First-principles data

- hexagonal NbP in #187: rSCAN (remark: doubtful) average DOS within approximately ±0.2 eV of the Fermi level 0.200 states/eV per atom
- Re2S3Se in P3m1: optB86b-vdW average DOS within approximately ±0.2 eV of the Fermi level 0.775 states/eV per atom
- tetragonal Al5AuW2 in #123, P = 5 GPa: SCAN average DOS within approximately ±0.2 eV of the Fermi level 0.160 states/eV per atom
- monoclinic Pt3IrGe2Si2 in #6, (001) in-plane biaxial strain of +2%: r2SCAN average DOS within approximately ±0.2 eV of the Fermi level 0.260 states/eV per atom
- tetragonal BaNi2As2 in I4/mmm, at 1.5 GPa: PBEsol average DOS within approximately ±0.2 eV of the Fermi level 0.775 states/eV per atom
- monoclinic Ni3CoSiGe3 in #6: PBEsol average DOS within approximately ±0.2 eV of the Fermi level 0.297 states/eV per atom
- tetragonal ZnCu2Ni in #123: PBE average DOS within approximately ±0.2 eV of the Fermi level 0.278 states/eV per atom, average v_F 6.363 10⁵ m/s
- rhombohedral Ti4C3N in #166, (0001) in-plane biaxial strain of -2.4%: PBEsol average DOS within approximately ±0.2 eV of the Fermi level 0.229 states/eV per atom, strain-induced change in total energy 22.63 meV per atom, average in-plane stress (σ_xx + σ_yy)/2 (tensile > 0) -15.83 GPa
- tetragonal Ru4Nb3Ti in #123: AM05 average DOS within approximately ±0.2 eV of the Fermi level 1.130 states/eV per atom
- TiMoN2 in P-6m2: PW91 average DOS within approximately ±0.2 eV of the Fermi level 0.582 states/eV per atom, average v_F 2.665 10⁵ m/s
- A15 V3Sn in Pm-3n, +1.5% biaxial strain in the (001) plane: BLYP average DOS within approximately ±0.2 eV of the Fermi level 1.438 states/eV per atom
- D022 Al3Ta in #139, P = 16 GPa: PBE+SOC average DOS within approximately ±0.2 eV of the Fermi level 0.123 states/eV per atom